Computed values

Formula	Space group	Functional	Theoretical E_g^dir (G0W0+SOC) [eV]	Theoretical direct QP gap minus fundamental QP gap (G_0W_0, SOC included) [eV]
TlNbI3Br2Cl	Cc	G₀W₀@r2SCAN (with r2SCAN's spin-orbit coupling added)	1.50	0.00
HfGe2O6	P42/mnm	G₀W₀@r2SCAN (with r2SCAN's spin-orbit coupling added)	5.03	0.00